[r2SCAN+rVV10] K11In(PO4)4 (space group P1): E_form = -2.4 eV/atom
[r2SCAN] orthorhombic Ba3Pt (space group Pnma, no. 62): E_form = -0.5 eV/atom